First-principles data

crystal & symmetry & system & theory & remark & energy of formation [eV per atom] \\
\hline
As$_{2}$WTe$_{3}$ & P$\bar{3}$m1 & - & r²SCAN+rVV10 & - & 0.4 \\
Y$_{4}$CuAg$_{2}$In & R$\bar{3}$m & - & r²SCAN & - & -0.4 \\
CdSnMg$_{2}$O$_{4}$ & Pmm2 & - & MACE-MPA-0 (machine-learned potential) & - & -1.7 \\
cobalt phosphoselenide (CoPSe) & P2$_{1}$3 & - & HSE & - & -0.5 \\
CrNi6Sn & P4/mmm & - & MS0 & doubtful & -0.1 \\
CrMoP$_{2}$ & P$\bar{6}$m2 & P-6m2 order with 6% unlike pairs & OFR2 & doubtful: it includes the strain energy of another functional's geometry & -0.5 \\
AuTaBr6 & R-3 & - & r²SCAN & - & -0.9 \\
PbCd2SnSe4 & Pmmm & - & GGA-PBEsol & - & -0.5 \\
Mn3P4 & Immm & - & GGA-PBEsol & - & 0.0 \\
CrNi$_{2}$Ga & P4/mmm & - & MACE-MPA-0 (machine-learned potential) & - & -0.1 \\
LiZrPdIn & P$\bar{4}$3m & - & AM05 & doubtful: it includes the strain energy of another functional's geometry & -0.5 \\
ZrTiCoSi$_{2}$ & I$\bar{4}$m2 & - & SevenNet-l3i5 (machine-learned potential) & - & -0.7 \\